At the HSE level, LiO$_8$ (space group Cm, #8) (at 1.5 GPa) (remark: doubtful: it relaxed to a cell whose proportions differ from the given one's by over 8%) shows a density of states N(E) averaged over approximately E$_F$ ± 0.2 eV of 0.158 states/eV per atom.
According to DFT-LDA, LaAgAu$_2$ (space group I4/mmm, #139) has an E$_{form}$ of -0.55 eV atom⁻¹.
According to HSE, Al2Ga2P3As (space group P3m1) (remark: doubtful: it includes the strain energy of another functional's geometry) has an E$_{form}$ of -0.58 eV atom⁻¹.
At the PET-OMat-S (machine-learned potential) level, CaMg$_3$H$_4$N$_4$ (space group P2, #3) shows a K$_0$ of 72 GPa.